Calculated properties

[r2SCAN] zinc-blende indium phosphide, phosphorus on the indium site neighboring sulfur substituting for phosphorus, charge +1, C3v symmetry, local vibrational mode: the highest of 6 found about its light atoms, 2-fold degenerate (remark: further local modes may be missing): KE(defect P)/KE(mode) = 0.45, weight in the mode's kinetic energy distribution (KED) of a single P at 2.27 Å from the defect P, highest of 3 such atoms = 0.17, 2nd largest fractional contribution to the kinetic energy of the mode among the 3 phosphorus atoms 2.27 Å from the defect's phosphorus atom = 0.17, KE_atom/KE_mode for P at 2.27 Å from the defect P (rank 3 of 3 such atoms, largest share first) = 0.17
[r2SCAN] alpha-gallium nitride, interstitial lithium atom, charge +1, C3v symmetry, local vibrational mode: the highest of 2, 2-fold degenerate, in a phonon gap: fraction of the mode's kinetic energy on a nearby N atom (3rd largest contribution among 3 such atoms) = 0.03
[r2SCAN] wurtzite ZnO in P63mc, Ag on Zn's site next to Al on Zn's site, charge +1, C1 symmetry, local vibrational mode: the 8th highest of 8, in a phonon gap: normalized kinetic energy distribution (KED) weight in the mode for a neighboring O atom 1.75 Å away from the defect's Al = 0.31, KE(defect Al)/KE(mode) = 0.19, fraction of the mode's kinetic energy on a nearby Zn atom = 0.11, normalized kinetic energy distribution (KED) weight in the mode for a neighboring O atom 1.79 Å away from the defect's Al = 0.09, normalized kinetic energy distribution (KED) weight in the mode for a neighboring O atom 1.80 Å away from the defect's Al = 0.02, fraction of the mode's kinetic energy on a nearby Ag atom = 0.02
[r2SCAN] hexagonal La2O3 in P-3m1, Al on La's site next to Y on La's site, charge 0, C1 but nearly Cs symmetry, local vibrational mode: the 3rd highest of 4: KE(defect Al)/KE(mode) = 0.41, normalized kinetic energy distribution (KED) weight in the mode for a neighboring O atom 1.80 Å away from the defect's Al = 0.29, normalized kinetic energy distribution (KED) weight in the mode for a neighboring O atom 1.81 Å away from the defect's Al = 0.24, angle between the c axis and the displacement of the defect Al atom = 87 degrees